Computed values

CH3CH2I* dissociation to CH3CHI* + H* on CO/Ir(111) with 7.8 CO species/nm², surface cell area 1.03 nm² by RPBE//rev-vdW-DF2 (remark: not checked against measurements; the layer rearranges into a higher form than its reference, and a lower one may exist; an adsorbed state may be short-lived) => reaction energy with each species adsorbed separately 1.29 eV
V2N (space group P-31m), interstitial O, another low site, O takes a site of N and pushes that atom out, O next to 6 V and 1 N, host N displaced off the lattice sites, 0.17 Å from the nearest ideal N site by r2SCAN => O LVM energy (lowest of 3 modes, fixed host) 59 meV, intermediate ħω of the three localized O modes in a rigid host lattice 59 meV, highest vibrational mode energy ħω of O (host atoms fixed) 67 meV
short-circuited Ir/o-Hf0.5Zr0.5O2/Ir heterostructure (polar Pca2_1 phase, all layers (111)-oriented), 6 cation planes thick, ordered alloy, fcc Ir strained to fit the film, abrupt single-domain model, polarization counted from cubic fluorite, with 1/2 F added for each outermost cation at its top interface by r2SCAN+rVV10 (remark: not checked against measurements; such voltages were far off in lab checks, mostly with the wrong sign) => built-in voltage (ΦBn,top − ΦBn,bottom)/q at D = 0 0.13 V
the product complex of the gas-phase ligand exchange RuH2Cl2 + AlH3 → RuH3Cl + AlH2Cl, triplet by ωB97X-D3(BJ) => fragment spin population of reactant 1 1.88
an In dangling bond (backed by two P and one O) with Si in place of the In near the interface of Al2O3 on In-terminated InP(001), 0.4 Å into the InP from interface 1, the upper cation-terminated (001) face of InP against Al2O3 by HSE06 (remark: one site in one model; this method missed its lab check) => isotropic hyperfine coupling constant A_iso of the 29Si nucleus with the most spin density, charge state +1 -726.3 MHz
AlAs (space group F-43m, #216), Mn substituting for Al at the Al-core 60° perfect dislocation, Burgers vector 1/2⟨110⟩, line along ⟨110⟩, glide plane (111), core structure: glide set, with a 5/7 ring and a single period, one defect per 16.1 Å of line by r2SCAN (remark: this method missed its lab check in Si) => defect–dislocation binding energy for q = 0, positive for attraction 1.25 eV
Si–C cleavage reaction Si(OH)2F–CH3 + OH⁻ + N(CH3)4⁺ in water (cluster model of low-κ OSG), with 3 extra water molecules treated explicitly, 1 mol L⁻¹ preassembled etchant, via an associative pathway by PBE0-D3(BJ)/SMD//B3LYP-D4 (remark: this method missed its lab check) => ΔG of the reactant complex vs. separated reactants (25 °C) -23.8 kJ/mol, free energy of the Si–O bond-forming transition state TS1 relative to the isolated reactants at 25 °C 35.0 kJ/mol, free energy of the adduct intermediate relative to the isolated reactants at 25 °C 7.1 kJ/mol, Gibbs free energy of TS2 (Si–C bond cleavage with H transfer) relative to the separated reactants at 25 °C 107.6 kJ/mol, relative free energy of the product complex (PC) at 25 °C, with the sum of the isolated reactants set to zero -103.5 kJ/mol
amorphous In-Ga-Zn oxide (In:Ga:Zn = 3:2:1), Ga atom (neighbours O at 1.87, 1.93, 1.94 and 1.95 Å; H at 1.78 Å; nearest metal Ga at 3.02 Å; 1.78 Å from the defect) at an O vacancy holding two H (charge 0; as two H on metals; the missing O was bonded to 2 In, 1 Ga and 1 Zn; nearest metals Zn at 1.7 Å, Ga at 2.0 Å, In at 2.8 Å, In at 2.8 Å and In at 3.2 Å) by r2SCAN (remark: such values missed their lab check; a learned potential made the glass; includes a lasting rearrangement of the glass) => nuclear quadrupole coupling constant C_Q of ⁷¹Ga 20.1 MHz, EFG asymmetry parameter η 0.39
Rh(111) with adsorbed Rh(CH2CHCH2)3 by r2SCAN+rVV10//rev-vdW-DF2 (remark: the same calculation in rev-vdW-DF2 missed its lab check on binding energies; the slab's lower magnetic state isn't used) => free energy of adsorption with harmonic vibrational contributions at 200 °C and 10 Pa -1.01 eV, free energy of adsorption with harmonic vibrational contributions at 300 °C and 10 Pa -0.73 eV, free energy of adsorption with harmonic vibrational contributions at 400 °C and 10 Pa -0.46 eV
the reaction AlH(CH3)* → Al(CH3)* + H* on Al/Ru-terminated RuAl(110) by harmonic transition-state theory on RPBE//rev-vdW-DF2 => log10(k1/s⁻¹), forward step, T = 200 °C 11.8, log10(k1/s⁻¹), forward step, T = 300 °C 12.1, log10(k1/s⁻¹), forward step, T = 400 °C 12.3
m-ZrO2, zirconium-site manganese, charge -2, spin 5/2, about C1 symmetry, nucleus: O with 2 Zr at 1.98 to 2.01 Å and 1 Mn at 2.24 Å, 2.24 Å from the atom with the most spin by r2SCAN on HSE06 geometries => nuclear quadrupole coupling constant of ¹⁷O 0.58 MHz, spin density integrated over the atom's Voronoi cell 0.045 electrons
the reaction Hf(NH)F* → Hf(HF)N* on Hf/N-terminated HfN(100) by r2SCAN+rVV10//rev-vdW-DF2 (remark: the same calculation in rev-vdW-DF2 missed its lab check; probably too high; no saddle, and the path may rise further; a reactant or product has no intact minimum) => E_max(proposed path) − E(adsorbed reactant) 3.23 eV
vacant Al site near the boundary between Al2O3 and Al0.25Ga0.75N(0001), 3.4 Å into the Al0.25Ga0.75N from interface 1 (Ga-face (0001) Al0.25Ga0.75N against Al2O3), site bonded to 4 N by HISS (remark: one site in one model; the defect moves or rebonds away from this site; the same calculation in HSE06 missed its lab check) => effective correlation energy U_eff at charge state +3 0.31 eV
amorphous In-Ga-Zn-O (In:Ga:Zn = 5:1:6), Ga atom (with a share of the trapped electrons; neighbours O at 1.84, 1.86 and 1.94 Å; nearest metal Zn at 2.65 Å; 1.41 Å from the defect) at an O vacancy (charge 0; the missing O was bonded to 1 In, 1 Ga and 2 Zn; nearest metals Ga at 1.4 Å, Zn at 1.6 Å, Zn at 1.7 Å, In at 2.7 Å and Zn at 3.3 Å) by r2SCAN (remark: such values missed their lab check; a learned potential made the glass) => nuclear quadrupole coupling constant C_Q of ⁷¹Ga 11.4 MHz, EFG asymmetry parameter η 0.53
H-terminated Ge(111) with one H per top-layer Ge atom, etch step (*Ge)3Ge(NH2) + HCl(g) → (*Ge)2GeCl(NH2) + *GeH (HCl breaking the Ge-Ge back bond), 1.25 nm² surface cell by ωB97M-V//r2SCAN+rVV10 (remark: not checked against measurements; a proton is already shared or passed in the adsorbed state) => ΔE_ads before reaction (negative if bound) -0.63 eV
monoclinic Ga2O3, gallium-site lead, Ga site surrounded by 6 O atoms averaging 2.00 Å away, m_tot(q = 0) = 1 μB, m_tot(q = -1) = 0 μB by HISS (remark: one charge is never the lowest (negative U); such barriers missed their lab check, and real ones can be far lower) => classical electron trapping barrier from configuration-coordinate potential energy curves, defect charge 0 before capture 0.01 eV, Marcus activation energy for electron capture by the defect in charge state 0 0.01 eV
tetragonal TiSrO3 (space group I4/mcm, #140), titanium-site technetium, charge -1, spin 1, about C2h symmetry, nucleus: O with 2 Ti at 1.91 to 2.00 Å and 2 Sr at 2.65 to 2.71 Å, 4.42 Å from the atom with the most spin, mean of 4 alike by r2SCAN on HSE06 geometries (remark: some of the distortion may be the host's own; in a test radical the isotropic part was over 25% off the all-electron value) => isotropic ¹⁷O HFCC -0.56 MHz, A_dip(¹⁷O) (A∥ = A_iso + 2A_dip) -0.36 MHz
3C-SiC, carbon-site boron next to carbon-site boron, 3C polytype, charge -1, spin 1/2, about C2v symmetry, nucleus: Si with 4 C at 1.88 to 1.89 Å, 4.79 Å from the atom with the most spin, mean of 2 alike by DD-PBE0 on HSE06 geometries (remark: the isotropic part lacks core polarization) => ²⁹Si Fermi contact term -4.25 MHz, anisotropic ²⁹Si hyperfine constant b (A∥ = a + 2b) -1.56 MHz
decomposition of Co(CO)3(NO)* to Co(CO)2(NO)* + CO* on CO-covered Co/Si-terminated CoSi(100) at 3.4 CO/nm², surface cell area 1.17 nm² by r2SCAN+rVV10//rev-vdW-DF2 (remark: the same calculation in rev-vdW-DF2 missed its lab check on clean surfaces' barriers; no saddle, as the path falls straight to the products; the slab's lower magnetic state isn't used; further bonds break past the saddle) => top of the proposed energy profile, with the gas-phase reactant as the zero of energy -2.43 eV
Ru(acac)2(CO)2 adsorbed on Ru(0001) precovered with 4.4 C2H5 per nm², 1.59 nm² cell, acac: acetylacetonate by rev-vdW-DF2 (remark: the layer rearranges into a higher form than its reference, and a lower one may exist; the search may have missed a lower arrangement of the layer) => longest Ru-C bond length in the adsorbate 2.10 angstrom
amorphous In-Ga oxide (In:Ga = 1:1), O atom (bonded to 3 In and 1 Ga at 1.84 to 2.32 Å), defect-free, quenched sample 6 by LAK on r2SCAN geometries (remark: such values missed their lab check; a learned potential made the glass) => ¹⁷O QCC (C_Q) 2.51 MHz
amorphous In-Ga-Zn-O (In:Ga:Zn = 1:2:1), O atom (neighbours Ga at 1.86 Å (which has 4 O), Ga at 1.86 Å (5 O), In at 2.25 Å (6 O)), quenched sample no. 7, free of defects, convolved with a 1 eV broadening function, energies calibrated on the observed peak of ZnO by r2SCAN with half a core hole (remark: not checked against measurements; a learned potential made the glass) => cross section at the 1st of 3 maxima in the O K-edge NEXAFS spectrum 0.97 Mb, O K-edge XAS intensity at the top of peak 2 of 3 (as a cross section) 1.18 Mb, O K-edge absorption cross section at the 3rd of 3 peaks 0.42 Mb
alpha-Al2O3 (space group R-3c), Ru on Al's site, charge -2, spin 1/2, about C1 symmetry, nucleus: O with 3 Al at 1.75 to 1.90 Å and 1 Ru at 2.30 Å, 2.3 Å from the atom with the most spin by HSE06 (remark: this charge is never the stable one) => net p-electron spin within the atom's projector augmented-wave sphere 0.059 electrons
aqueous Si-O scission with HF2⁻ as the etching species (SiF3-OSiH3 cluster for SiO2), 2 extra explicit H2O, [etchant] = 1 M, associative pathway by PBE0-D3(BJ)/SMD//B3LYP-D4 (remark: this method missed its lab check; the change with temperature is unreliable; rough, as its top isn't a saddle) => log10 of the Eyring rate constant per bond (s⁻¹) at 80 °C and 1 M etchant 7.0